Q: What does HSE06 (relaxed in HSE06) give for self-trapped holes (a peroxide at charge +2) in amorphous In-Ga-Zn oxide (In:Ga:Zn = 1:4:1) (remark: a learned potential made the glass; not checked against measurements, and a related check on crystals missed)?
A: The standard deviation over sites at the top of the valence band of the transition level (+2/0) is 0.23 eV and the standard deviation over sites at the top of the valence band of the transition level above valence band (+2/0) is 0.23 eV.